Calculated properties

MACE-MPA-0 (machine-learned potential) gives monoclinic In3AsS3 (space group Cm) an arithmetic mean of the Voigt and Reuss shear moduli of 12.46 GPa, a Hill-averaged Young's modulus of 32.68 GPa, a Hill-averaged Poisson ratio of 0.311, a vL (polycrystal) of 3.283 km/s, an isotropic aggregate VS of 1.718 km/s and a θD^el of 186.3 K. MS1 gives MgZrCo2 (space group Fm-3m) an E_f of -0.23 eV/atom. rev-vdW-DF2 gives tetragonal MgCu2F12 (space group P-4m2) (under 1 GPa) a mean atomic volume of 12.9 A^3/atom. r2SCAN meta-GGA predicts that tetragonal Co2FeNi3 (space group P4/mmm) has a calculated band gap of 0.00 eV. Vashishta (force field) predicts that high quartz (SiO2) (-2.4% [0001] uniaxial strain) has an elastic strain energy of 1.436 meV atom⁻¹ and a uniaxial stress (+ tensile, − compressive) of -1.418 GPa. PBEsol+SOC gives trigonal BaLaPd2As2 (space group P-3m1) a mean density of states in a window of roughly ±0.2 eV centred on EF of 0.293 states/eV per atom. DFT-LDA predicts that NbS (space group P-6m2) (+2.25% biaxial strain in the (0001) plane) has a calculated band gap of 0.00 eV. HSE06 hybrid DFT gives Al5BNP3As2 (space group Pm) (+2% biaxial strain in the (100) plane, other dimensions held) a calculated band gap of 0.73 eV.